DFT (PBE) gives a thin film exposing the (001) face of NiSi (thickness ≈ 8 Å, Al substituted for the outermost Si) a mean nearest-neighbour distance of 2.284 Å, a thickness between the outermost atoms of 7.151 Å and a substituent–host nearest-neighbor distance in the film of 2.331 Å.

DFT (PBEsol) gives the (010) surface of Bi3SbSe2Te4 (Cm) (4.3 Å film) a mean nearest-neighbour distance of 2.738 Å, a slab thickness between the outermost nuclei of 4.771 Å and a shortest interatomic contact of 2.622 Å.

DFT (PBEsol) predicts that the (11-20) surface of In2GaSb3 (P3m1) (9.0 Å film) has a mean nearest-neighbour distance of 2.724 Å, a slab thickness between the outermost nuclei of 7.607 Å and a shortest interatomic contact of 2.635 Å.

PBE+D3(BJ) predicts that a sheet of ZrSeTe (P3m1) (3 layers) has a mean nearest-neighbour distance of 2.751 Å, a thickness between the outermost atoms of 16.14 Å and a mean layer spacing of 6.355 Å.

DFT (PBEsol) predicts that the (010) surface of PdAuSn8 (C222) (17.4 Å film) has a mean nearest-neighbour distance of 2.772 Å, a slab thickness between the outermost nuclei of 14.29 Å and a shortest interatomic contact of 2.726 Å.

PBE+D3(BJ) gives a 2D sheet of HfSSe (P2/m, no. 10) (3L) a mean nearest-neighbour distance of 2.581 Å, a thickness between the outermost atoms of 15.19 Å and a mean layer spacing of 5.969 Å.

DFT (PBE) predicts that the (100) surface of SnZrSr$_{2}$O$_{6}$ (I4/m, no. 87) (8.7 Å thin film) has a mean nearest-neighbour distance of 2.132 Å, a slab thickness between the outermost nuclei of 7.891 Å and a shortest interatomic contact of 1.933 Å.

DFT (PBE) predicts that the (111) surface of vacancy-ordered double perovskite Rb$_{2}$TeCl$_{6}$ (12.2 Å thin film) has a mean nearest-neighbour distance of 2.787 Å, a slab thickness between the outermost nuclei of 9.065 Å and a shortest interatomic contact of 2.546 Å.

DFT (PBEsol) predicts that the (110) surface of HfTiCN (P4/mmm, no. 123) (6.7 Å thin film) has a mean nearest-neighbour distance of 2.142 Å, a slab thickness between the outermost nuclei of 4.548 Å and a shortest interatomic contact of 2.021 Å.

DFT (PBE) gives the (001) surface of body-centered tetragonal In (6.9 Å thin film) (remark: doubtful) a mean nearest-neighbour distance of 3.321 Å.

PBE+D3(BJ) gives a sheet of Bi2Te2Se (R-3m) (3 layers) a mean nearest-neighbour distance of 3.055 Å, a thickness between the outermost atoms of 27.08 Å and a mean layer spacing of 9.927 Å.

DFT (PBEsol) gives the (11$\bar{2}$0) surface of WN (P6$_{3}$mc, no. 186) (4.3 Å thin film) a mean nearest-neighbour distance of 1.951 Å, a slab thickness between the outermost nuclei of 3.120 Å and a shortest interatomic contact of 1.923 Å.

DFT (PBE) gives the (001) surface of rock-salt NbC (Fm-3m) (9.0 Å film) a mean nearest-neighbour distance of 2.141 Å, a slab thickness between the outermost nuclei of 6.783 Å and a shortest interatomic contact of 2.046 Å.

DFT (PBE) predicts that the (11$\bar{2}$0) surface of ordered In$_{0.5}$Ga$_{0.25}$Al$_{0.25}$N (P3m1, no. 156) (6.7 Å thin film) has a mean nearest-neighbour distance of 1.938 Å, a slab thickness between the outermost nuclei of 5.424 Å and a shortest interatomic contact of 1.813 Å.

DFT (PBE) gives a thin film exposing the (010) face of ordered Hf$_{0.5}$Ti$_{0.5}$Si (thickness t ≈ 10 Å (ordered-cell indices), Ta substitution at the outermost Hf sites) a mean nearest-neighbour distance of 2.505 Å, a thickness between the outermost atoms of 9.303 Å and a substituent–host nearest-neighbor distance in the film of 2.472 Å.

DFT (PBEsol) predicts that the (100) surface of cuprostibite (Cu$_{2}$Sb) (7.9 Å thin film) has a mean nearest-neighbour distance of 2.521 Å, a slab thickness between the outermost nuclei of 6.100 Å and a shortest interatomic contact of 2.462 Å.